Calculations on W4Se3STe4 in Pm with rVV10 yield a mean electron effective mass of 0.73 electron masses.
With DFT (LDA), we obtain for InAl5As4P2 in P3m1 a mean electron effective mass of 0.38 electron masses.